First-principles data

HfZrO4 (space group Cmmm), interstitial W by r2SCAN meta-GGA → r_min(W–O), charge state q = -4 2.15 Å